- bare GaN(10-10), ordered monolayer of the thiol C11H25NS (R-SH → RS* + H*, R = 11-aminoundecyl, H* on a surface anion): BEEF-vdW on rev-vdW-DF2 geometries (remark: not checked against measurements; a small difference, which magnifies errors) incremental reaction energy per added molecule (2.43 → 3.04 nm⁻², negative if exothermic) -3.4 eV, incremental reaction energy per added molecule (3.04 → 4.06 nm⁻², negative if exothermic) -3.1 eV
- bare TiN(100), ordered monolayer of the carboxylic acid C7H5F9O2 (R-COOH → RCOO* + ½ H2, R = 1H,1H,2H,2H-perfluorohexyl): rev-vdW-DF2 (remark: not checked against measurements; a small difference, which magnifies errors) incremental reaction energy per added molecule (2.80 → 3.20 nm⁻², negative if exothermic) -2.8 eV, incremental reaction energy per added molecule (3.20 → 3.74 nm⁻², negative if exothermic) -2.6 eV
- uncoated MgO(100) substrate, ordered monolayer of the amine C4H11N (R-NH2 → RNH2*, R = butyl): r2SCAN+rVV10 on rev-vdW-DF2 geometries (remark: not checked against measurements; a small difference, which magnifies errors) incremental reaction energy per added molecule (3.25 → 3.79 nm⁻², negative if exothermic) -0.3 eV, incremental reaction energy per added molecule (3.79 → 4.55 nm⁻², negative if exothermic) -1.1 eV
- clean Pt(111), ordered monolayer of the carboxylic acid C7HF5O2 (R-COOH → RCOO* + ½ H2, R = pentafluorophenyl): rev-vdW-DF2 (remark: not checked against measurements; a small difference, which magnifies errors) incremental reaction energy per added molecule (3.00 → 3.75 nm⁻², negative if exothermic) -1.4 eV, incremental reaction energy per added molecule (3.75 → 4.28 nm⁻², negative if exothermic) -1.0 eV
- clean Ni(111), ordered monolayer of the phosphonic acid C8H19O3P (R-PO(OH)2 → RPO3H* + ½ H2, R = octyl): rev-vdW-DF2 (remark: not checked against measurements; a small difference, which magnifies errors) incremental reaction energy per added molecule (3.21 → 3.85 nm⁻², negative if exothermic) -1.6 eV, incremental reaction energy per added molecule (3.85 → 4.81 nm⁻², negative if exothermic) -2.5 eV
- uncoated AlN(10-10) substrate, ordered monolayer of the thiol C6HF5S (R-SH → RS* + H*, R = pentafluorophenyl, H* on a surface anion): optB88-vdW on rev-vdW-DF2 geometries (remark: not checked against measurements; a small difference, which magnifies errors) incremental reaction energy per added molecule (2.59 → 3.24 nm⁻², negative if exothermic) -3.9 eV, incremental reaction energy per added molecule (3.24 → 4.32 nm⁻², negative if exothermic) -2.1 eV
- clean Mo(110), ordered monolayer of the amine C6H7N (R-NH2 → RNH2*, R = phenyl): rev-vdW-DF2 (remark: not checked against measurements; a small difference, which magnifies errors) incremental reaction energy per added molecule (4.09 → 4.77 nm⁻², negative if exothermic) 0.4 eV
- adsorbate-free rutile-type TiO2(110), ordered monolayer of the sulfonic acid C6H6O3S (R-SO3H → RSO3* + H*, R = phenyl, H* on a surface anion): optB88-vdW on rev-vdW-DF2 geometries (remark: not checked against measurements; sensitive to the slab's thickness; a small difference, which magnifies errors) incremental reaction energy per added molecule (2.61 → 3.49 nm⁻², negative if exothermic) -1.6 eV
- clean Ir(111), ordered monolayer of the carboxylic acid C13H26O2 (R-COOH → RCOO* + ½ H2, R = dodecyl): r2SCAN+rVV10 on rev-vdW-DF2 geometries (remark: not checked against measurements; a thicker slab probably binds a little more strongly; a small difference, which magnifies errors) incremental reaction energy per added molecule (3.93 → 4.49 nm⁻², negative if exothermic) -2.4 eV, incremental reaction energy per added molecule (4.49 → 5.24 nm⁻², negative if exothermic) -0.7 eV
- β-Mo2N, clean (001) surface, ordered monolayer of the carboxylic acid C19H38O2 (R-COOH → RCOO* + ½ H2, R = octadecyl): optB88-vdW on rev-vdW-DF2 geometries (remark: not checked against measurements; r2SCAN+rVV10's magnetism here may be an artefact; the uncoated surface has a lower, rebuilt form; a small difference, which magnifies errors) incremental reaction energy per added molecule (3.69 → 5.54 nm⁻², negative if exothermic) -4.8 eV
- clean Al(111), ordered monolayer of the carboxylic acid C7H5F9O2 (R-COOH → RCOO* + ½ H2, R = 1H,1H,2H,2H-perfluorohexyl): r2SCAN+rVV10 on rev-vdW-DF2 geometries (remark: not checked against measurements; a thicker slab binds a little more weakly; a small difference, which magnifies errors) incremental reaction energy per added molecule (2.42 → 2.90 nm⁻², negative if exothermic) -2.1 eV, incremental reaction energy per added molecule (2.90 → 3.63 nm⁻², negative if exothermic) -2.8 eV
- clean Ru(0001), ordered monolayer of the sulfonic acid C6H6O3S (R-SO3H → RSO3* + ½ H2, R = phenyl): BEEF-vdW on rev-vdW-DF2 geometries (remark: not checked against measurements; a small difference, which magnifies errors) incremental reaction energy per added molecule (3.17 → 3.97 nm⁻², negative if exothermic) -2.4 eV, incremental reaction energy per added molecule (3.97 → 4.54 nm⁻², negative if exothermic) -0.4 eV
- clean Ag(111), ordered monolayer of the phosphonic acid C11H26NO3P (R-PO(OH)2 → RPO3H* + ½ H2, R = 11-aminoundecyl): r2SCAN+rVV10 on rev-vdW-DF2 geometries (remark: not checked against measurements; a small difference, which magnifies errors) incremental reaction energy per added molecule (3.47 → 3.97 nm⁻², negative if exothermic) -2.9 eV, incremental reaction energy per added molecule (3.97 → 4.63 nm⁻², negative if exothermic) -2.2 eV
- clean Cu(111), ordered monolayer of the phosphonic acid C12H27O3P (R-PO(OH)2 → RPO3* + H2, R = dodecyl): optB88-vdW on rev-vdW-DF2 geometries (remark: not checked against measurements; a small difference, which magnifies errors; at one density or more, the molecules pull a cation off the surface, and may etch it) incremental reaction energy per added molecule (4.55 → 5.21 nm⁻², negative if exothermic) -0.8 eV
- uncoated RuO2(110) substrate, ordered monolayer of the phosphonic acid C4H11O3P (R-PO(OH)2 → RPO3H* + H*, R = butyl, H* on a surface anion): optB88-vdW on rev-vdW-DF2 geometries (remark: not checked against measurements; r2SCAN+rVV10's magnetism here may be an artefact; a small difference, which magnifies errors; at one density or more, not every molecule is bonded to the surface; at one density or more, a proton has passed between the heads, so the equation gives their average form; at one density or more, without spin, though the layer may be magnetic) incremental reaction energy per added molecule (3.40 → 5.10 nm⁻², negative if exothermic) -1.7 eV
- bare rutile SnO2(110), ordered monolayer of the carboxylic acid C12H22O2 (R-COOH → RCOO* + H*, R = undec-10-enyl, H* on a surface anion): BEEF-vdW on rev-vdW-DF2 geometries (remark: not checked against measurements; sensitive to the slab's thickness; a small difference, which magnifies errors) incremental reaction energy per added molecule (2.33 → 3.11 nm⁻², negative if exothermic) -2.3 eV
- uncoated ZrN(100) substrate, ordered monolayer of the thiol C6H6S (R-SH → RS* + ½ H2, R = phenyl): rev-vdW-DF2 (remark: not checked against measurements; a small difference, which magnifies errors) incremental reaction energy per added molecule (3.18 → 3.82 nm⁻², negative if exothermic) -1.4 eV, incremental reaction energy per added molecule (3.82 → 4.77 nm⁻², negative if exothermic) -1.3 eV
- clean Au(111), ordered monolayer of the amine C6H7N (R-NH2 → RNH2*, R = phenyl): r2SCAN+rVV10 on rev-vdW-DF2 geometries (remark: not checked against measurements; without the herringbone reconstruction; a small difference, which magnifies errors; at one density or more, not every molecule is bonded to the surface) incremental reaction energy per added molecule (3.43 → 3.92 nm⁻², negative if exothermic) -1.5 eV
- adsorbate-free rutile-type GeO2(110), ordered monolayer of the carboxylic acid C13H26O2 (R-COOH → RCOO* + H*, R = dodecyl, H* on a surface anion): rev-vdW-DF2 (remark: not checked against measurements; sensitive to the slab's thickness; a small difference, which magnifies errors; at one density or more, protons moved, so the layer isn't quite the equation's product) incremental reaction energy per added molecule (3.74 → 4.20 nm⁻², negative if exothermic) -1.0 eV